NbW2 (P-3m1), neutral W vacancy (next to 3 Nb and 5 W), supercell size: 36 atoms, chemical potential limit: Nb-rich by DFT-HSE06 (remark: doubtful: it includes the strain energy of another functional's geometry) => energy of formation 4.61 eV
SrAu4Sn (F-43m), neutral Sn vacancy, 24-atom supercell, referenced to the pure elements by vdW-DF3-opt1 (remark: doubtful: it includes the strain energy of another functional's geometry) => energy of formation 0.63 eV